Calculated properties

hexagonal LaYH6O6 [P-6] / DFT (PBEsol) / m_h* (harmonic average over directions): 0.991 mₑ
monoclinic W2Mo2SeS7 [Cm] / PBE+D3(BJ) / m_h* (harmonic average over directions): 0.701 mₑ
tetragonal Pb2TiSnO6 [I4/m] / LDA+U (remark: doubtful) / m_h* (harmonic average over directions): 0.619 mₑ
monoclinic ZrCl4 (zirconium tetrachloride) [P2/c] / PBE+D3(BJ) / static ε_r: 6.1
orthorhombic Hf2RuTiO8 [C222] / PW91 (remark: doubtful: it includes the strain energy of another functional's geometry) / heat of formation: -2.77 eV/atom
orthorhombic TiNiSi4 [F222], pressurized to 20 GPa / DFT (PBEsol) / cell volume per atom: 11.7 Å^3/atom
Pb3Si5 [Pmm2], +2% biaxial strain in the (001) plane / DFT (r2SCAN) / first-shell Si bond distance (max.): 2.681 Å / perpendicular strain ε_⊥ along the (001) normal: -1.985 %
hexagonal InBNAs [P-6m2] / PBE+D3(BJ) (remark: doubtful) / C44: 4.66 GPa / Poisson's ratio (Hill): 0.301